Calculated properties

Calculations on Zr6IrPd (space group I4/mmm) (on the lattice of Ti6IrPd) with PBEsol yield a room-temperature resistivity of 25.6 μΩ cm.
Calculations on Al2 Li2 Se3 Te1 (space group C2) with SevenNet-0+D3(BJ) (machine-learned potential) (remark: without LO-TO splitting) yield a highest-frequency Γ mode without LO–TO splitting of 361 cm⁻¹.
With PBEsol, we obtain for As1 F1 La1 Pt1 (space group P4/nmm) a density of states N(E) averaged over approximately E_F ± 0.2 eV of 0.730 states/eV per atom, a Hill shear modulus of 49.82 GPa, an aggregate Young's modulus Y (VRH) of 130.9 GPa, an elastic constant C11 of 177.1 GPa, an elastic constant C12 of 91.08 GPa and an elastic constant C13 of 88.49 GPa.
Calculations on I1 Mg1 Sb1 Se2 (space group C2/m) ([100] axis strained uniaxially by +1.6%) with HSE06 yield a calculated smallest valence-to-conduction band gap at the same k-point of 1.947 eV.
Calculations on C1 Ga1 Mo2 (space group C2/m) with HSE06 yield a density of states N(E) averaged over approximately E_F ± 0.2 eV of 0.689 states/eV per atom and a Fermi-surface average of v_F of 4.079 10⁵ m/s.
Calculations on AgScGeS4 (space group I-4) with r²SCAN yield a minimum optical phonon frequency ω_min at the Γ point (imaginary modes negative) of 48.56 cm⁻¹.
With r²SCAN+D3(BJ), we obtain for CH2N4 (space group P1) (remark: without LO-TO splitting) a highest-frequency Γ mode without LO–TO splitting of 3292 cm⁻¹.
Calculations on B4 Nb1 Ta2 Zr1 (space group Pmm2) with TPSS yield a density of states N(E) averaged over approximately E_F ± 0.2 eV of 0.237 states/eV per atom.
With HSE06, we obtain for Pb2SiGe3 (space group Cm) a minimum optical phonon frequency ω_min at the Γ point (imaginary modes negative) of 42.53 cm⁻¹.
Calculations on SnZn4Se5 (space group Imm2) (+1% biaxial strain in the (001) plane, other dimensions held) with GLLB-SC yield a calculated bandgap of 1.89 eV.
With HSE06, we obtain for La1 Se1 Te1 Y1 (space group R3m) a density of states N(E) averaged over approximately E_F ± 0.2 eV of 0.328 states/eV per atom and a Fermi-surface average of v_F of 4.946 10⁵ m/s.
With PBEsol, we obtain for Be1 Rb1 Sb1 (space group P-6m2) a minimum optical phonon frequency ω_min at the Γ point (imaginary modes negative) of 69.88 cm⁻¹.
Calculations on thallium indium disulfide (TlInS2) (space group R3m) with LDA yield a formation energy from the elements of -0.61 eV atom⁻¹.
Calculations on Au4 Cs2 K1 Rb1 Se4 (space group Imm2) with PET-MAD-S 1.6 (machine-learned potential) yield a highest Gamma-point phonon wavenumber of the calculated cell of 228.3 cm⁻¹ and an alloy formation enthalpy from the Amm2 parent compounds CsRbAu2Se2 and CsKAu2Se2 of -0.158 meV per atom.
Calculations on P2 Ta1 V1 (space group P-3m1) with r²SCAN yield a density of states N(E) averaged over approximately E_F ± 0.2 eV of 0.519 states/eV per atom, a Fermi-surface average of v_F of 2.825 10⁵ m/s, a free-carrier plasma energy averaged over all directions of 3.311 eV, an ω_p (basal plane) of 3.392 eV, a direction-averaged ρλ of 15.99 10⁻¹⁶ Ω m² and a ρλ perpendicular to the c-axis of 15.35 10⁻¹⁶ Ω m².
With r²SCAN, we obtain for Al1 In2 N4 Sc1 (space group R-3m) (P = 4 GPa) a cell parameter a of 3.154 Å, a c-axis lattice parameter of 30.85 Å, a density of 6.701 g cm⁻³, an average nearest-neighbor distance of 2.197 Å, a min. In–1NN distance of 2.282 Å and a longest In–X distance (X = first-shell neighbor) of 2.306 Å.
With r²SCAN, we obtain for Ga2Al5N7 (space group R3m) a V/N of 10.7 Å^3/atom.
With vdW-DF3-opt1, we obtain for Ga1 Mg1 (space group P-6m2) a density of states N(E) averaged over approximately E_F ± 0.2 eV of 0.363 states/eV per atom and a Fermi-surface average of v_F of 12.15 10⁵ m/s.
Calculations on In1 Nb1 Ru2 (space group Fm-3m) with HSE06 (remark: doubtful) yield a calculated smallest valence-to-conduction band gap at the same k-point of 0.615 eV.
With r²SCAN, we obtain for Lu3 N4 Zr2 (space group P-3m1) (in the unit cell of Y3Zr2N4) an average nearest-neighbor distance of 2.351 Å and an average Lu-site bond length (first coordination sphere) of 2.378 Å.
Calculations on Ru3Ir (space group Pmm2) with r²SCAN yield a formation energy from the elements of -0.05 eV atom⁻¹.
With PET-OMAD-S (machine-learned potential), we obtain for Al2 B1 Ga4 Sb7 (space group R3m) an elastic constant C44 of 25.16 GPa, a Voigt-Reuss-Hill Poisson ratio ν_VRH of 0.273, an empirical Vickers hardness estimate of 4.291 GPa, a longitudinal wave speed c_L in a polycrystal of 4.168 km/s, an aggregate shear-wave velocity V_S of 2.328 km/s and a Debye temperature (elastic) of 257.0 K.
Calculations on Fe1 Ru1 Ta1 Zn1 (space group F-43m) with r²SCAN yield a minimum optical phonon frequency ω_min at the Γ point (imaginary modes negative) of 163.2 cm⁻¹.
With r²SCAN, we obtain for Mg4 Rb1 Sb3 (space group P4/mmm) a formation energy from the elements of -0.62 eV atom⁻¹.